Computed values

r2SCAN meta-GGA run on rutile SnO2 (P42/mnm), Au on Sn's site, net spin 0 μB at charge +1 and 1 μB at charge 0 (remark: this method missed its lab check) finished: (+/0) donor level above the valence band = 1.16 eV, (+/0) donor level below the conduction band = 0.62 eV
LAK on r²SCAN geometries run on a-InGaZnO (In:Ga:Zn = 1:4:1), Ga atom (neighbours O at 1.77, 1.83, 1.85 and 2.10 Å; nearest metal Ga at 2.79 Å; 2.94 Å from the defect) at an O vacancy (charge +2; the missing O was bonded to 3 Ga; nearest metals Ga at 2.3 Å, Ga at 2.3 Å, Ga at 2.9 Å, Zn at 3.0 Å and Ga at 3.0 Å) (remark: such values missed their lab check; a learned potential made the glass; includes a lasting rearrangement of the glass) finished: ⁷¹Ga NMR quadrupolar coupling parameter C_Q = 35.4 MHz, ηQ = 0.74
r²SCAN with HSE06 band edges run on O4 Si1 Zr1 (I41/amd, tetragonal), point defect Cd(Si) (remark: a further charge may be stable) finished: most positive stable charge state = 2 e, q_min (lowest stable charge state) = -2 e
ωB97M-V/SMD//B3LYP-D4 with 12 explicit outer waters plus a DLPNO-CCSD(T) correction found without them run on [Au(C3H4N2)(H2O)3]³⁺(aq) ⇌ [Au(C3H4N2)(OH)(H2O)2]²⁺(aq) + H⁺(aq), ligand, in any protonation state: pyrazole (remark: the same calculation in ωB97M-V/SMD missed its lab check; the method's mean absolute error on like measurements is 1.9 log units) finished: dissociation constant (pKa, 25 °C) = -5.2
r²SCAN+rVV10 run on h-BN-like ZnS with 25% Mg substitution on the cation sublattice, layers constrained to be planar, σ = 0, single SQS configuration, Zn36Mg12S48 (remark: the same calculation in HSE06 missed its lab check) finished: calculated Eg (counting any defect levels) = 2.06 eV
r²SCAN ΔSCF on r²SCAN+rVV10 geometries run on Ir(111)-(2×2) with 0.25 ML of O in fcc sites, F atom (bonded to Ta, and to Ir of the surface; one of 2 alike) of intact adsorbed TaF5, 0.98 nm⁻² coverage (remark: not checked against measurements; a bond of the surface opens) finished: ΔEB(F 1s) + Φ(adsorbate-free surface), relative to the average over 5 F bonded to Ta in gaseous TaF5 = -3.78 eV, initial-state part of the F 1s shift (relative to F bonded to Ta in gaseous TaF5, a mean over 5 such atoms, after adding the adsorbate-free surface's work function) = -0.84 eV, final-state (screening) part of the F 1s shift (relative to F bonded to Ta in gaseous TaF5, a mean over 5 such atoms, after adding the adsorbate-free surface's work function) = -2.94 eV
PBEsol ΔSCF on r²SCAN+rVV10 geometries run on SiO2(101) (α-cristobalite, single SiOH: 4.9 nm⁻²), C atom (bonded to 2 H, O and C; one of 3 alike) of intact adsorbed Al(OEt)3, 0.61 nm⁻² coverage (remark: its lab check passed, but had no case like this) finished: C 1s core ionization energy (relative to the vacuum level of the surface with no adsorbate, calibrated using one experimental peak) = 291.67 eV
transition-state theory on r²SCAN+rVV10 run on isolated Mn adatom on monolayer WS2 under 3% biaxial tensile strain (remark: this method missed its lab check on barriers; may depend on the cell and k-mesh; functionals disagree on its spin) finished: Γ_hop per path in the easiest direction at 25 °C = 8.2e+07 s⁻¹, Γ_hop per path in the easiest direction at 100 °C = 6.8e+08 s⁻¹, Γ_hop per path in the easiest direction at 250 °C = 7.5e+09 s⁻¹, Γ_hop per path in the easiest direction at 400 °C = 2.8e+10 s⁻¹
DD-r²SCAN run on wurtzite GaN (P63mc, hexagonal), Ca(Ga)-V(Ga) pair, spin-polarized, total moment 2 μB at charge state -2 and 1 μB at charge state -3 (remark: one charge is never the lowest (negative U); the pair isn't bound at some charges; such barriers missed their lab check, and real ones can be far lower) finished: classical barrier for electron capture at charge state -2 (configuration-coordinate diagram) = 0.20 eV, Marcus barrier for conduction-band electron capture by the -2 charge state = 0.22 eV, hole capture barrier from Marcus theory (initial charge state -3) = 1.23 eV
rev-vdW-DF2 run on SiH3N(CH3)2/Si-terminated Mo3Si(110) with an Br precoverage of 7.4 nm⁻², in-plane cell area 1.35 nm² finished: d(C–N) in the adsorbate = 1.46 angstrom, d(N–Si) in the adsorbate = 1.74 angstrom, longest Si-H bond length in the adsorbate = 1.50 angstrom
HISS run on S vacancy with added H near the interface of amorphous Al2O3 on monolayer MoS2, 1.5 Å from interface 1 in monolayer MoS2 (remark: one site in one model; not checked against measurements) finished: binding energy Eb referenced to an isolated H atom, positive for a bound state, with the defect charge unchanged at 0 = 2.88 eV, binding energy Eb referenced to an isolated H atom, positive for a bound state, with the defect charge unchanged at -2 = 2.23 eV, energy released on binding a free H atom, Fermi level at the middle of the monolayer MoS2 band gap = 2.88 eV, H binding energy vs. the free atom, positive when bound, EF at the 1L-MoS2 CBM = 2.62 eV
rev-vdW-DF2//r²SCAN+rVV10 run on HfF4 (100) surface, ligand transfer F* + BF2Cl → Cl* + BF3, which hands Cl to a top Hf atom (originally bonded to 6 F), surface area of 1.52 nm² per cell (remark: not checked against measurements) finished: adsorption energy E_ads prior to reaction, with negative values for exothermic adsorption = -0.44 eV, reaction energy ΔE = E(separated products) − E(separated reactants) = -0.34 eV, E(adsorbed products) − E(separated reactants) = -0.42 eV, product desorption energy = 0.07 eV
r²SCAN on HSE06 geometries run on HfZrO4 (Pc), Y on Hf's site, polar orthorhombic phase, Hf and Zr in alternate (001) planes, charge +1, spin 1, about C1 symmetry, nucleus: O with 1 Hf at 2.01 Å, 1 Zr at 2.13 Å and 1 Y at 2.40 Å, 2.36 Å from the atom with the most spin (remark: a lower, rearranged state exists; the defect's images may have set the spin's place) finished: CQ(¹⁷O) = -4.92 MHz, local spin population from Voronoi analysis = 0.320 electrons
CCSD(T) with measured sublimation enthalpies and rev-vdW-DF2's formation energy of the solid run on reaction W(C6H6)2(g) + 2 SiH3N(CH3)2(g) → WSi2(s) + 2 CH3NCH2(g) + 6 C2H2(g) + 4 H2(g) finished: ΔrH(298 K) = 11.48 eV
binary-encounter-Bethe (BEB) theory on G0W0 levels//ωB97X-D3(BJ) run on gaseous CrOCl4, name: tetrachlorooxochromium (remark: not checked against measurements; spin-contaminated) finished: total EI cross section (12 eV) = 0.203 Å², total EI cross section (15 eV) = 2.16 Å², total EI cross section (20 eV) = 6.41 Å², total EI cross section (30 eV) = 12.1 Å², total EI cross section (50 eV) = 16.9 Å², total EI cross section (70 eV) = 18.0 Å²
r²SCAN+rVV10 run on isolated Nb atom on TiN(111) capped with a complete layer of F on the lattice sites of the next N layer, reacted surface configurations included (remark: this method missed its lab check; it reacts with the surface, and a lower structure may well be missing; an idealized termination) finished: binding energy relative to the free atom (positive = bound) = 2.60 eV